Computed values

pyrite-type RuS2 in Pa-3, at 6 GPa / DFT-PBEsol / hole mass (harmonic mean over directions) 0.875 m_e
ordered Sb2Se1.5Te1.5, isolated sheet / DFT-r2SCAN (remark: doubtful) / hole mass (harmonic mean over directions) 0.763 m_e
orthorhombic CdZn3S2Se2 in Cmm2, No. 35, biaxially strained by +2.4% in the (100) plane, cell otherwise fixed / DFT-PBEsol / hole mass (harmonic mean over directions) 0.255 m_e / energy relative to the unstrained cell 11.10 meV/atom / mean in-plane stress, positive in tension 3.406 GPa
3C-SiC in F-43m, No. 216 / PBEsol+D3 / hole mass (harmonic mean over directions) 0.497 m_e; vs measured: hole mass = 0.45 m_e (3C)
rhombohedral Li2ZrMoO6 in R3, No. 146 / AM05+U / hole mass (harmonic mean over directions) 2.132 m_e
tetragonal Sr2HfSnO6 in I4/m, No. 87, uniaxial strain ∥ [110]: -3%, transverse dimensions constant / DFT-r2SCAN (remark: doubtful) / hole mass (harmonic mean over directions) 2.006 m_e
tetragonal Ge2CO2 in I-4m2, No. 119 / PBE+D3 / hole mass (harmonic mean over directions) 0.681 m_e / shear modulus (Hill average) 53.64 GPa / Young's modulus (Hill average) 130.4 GPa / elastic constant C11 311.4 GPa / elastic constant C12 -0.12 GPa
SnSi5C6 in P3m1, at 1.5 GPa / PW91 / hole mass (harmonic mean over directions) 0.619 m_e